| formula | functional | remark | bond dissociation energy (BDE) at 0 K [eV] |
|---|---|---|---|
| the gas-phase dissociation AsMe2 → AsMe + CH3 | B2GP-PLYP-D3(BJ)//ωB97X-D3(BJ) | not checked against measurements | 2.47 |
| gas-phase dissociation SbCl2(NHMe) → SbCl2 + NHMe | B2GP-PLYP-D3(BJ)//ωB97X-D3(BJ) | not checked against measurements | 2.65 |